| Crystal | Space group | Theory | Formation energy from the elements [eV/atom] |
|---|---|---|---|
| Sb4SeS | P-3m1 | optPBE-vdW | -0.12 |
| RuIr₃Te₈ | R3̄ | SevenNet-0 (machine-learned potential) | -0.33 |
| FePdSrAs₂ | F222 | PET-OMat-S (machine-learned potential) | -0.58 |
| Lu6TeO12 | R-3 | r2SCAN | -3.42 |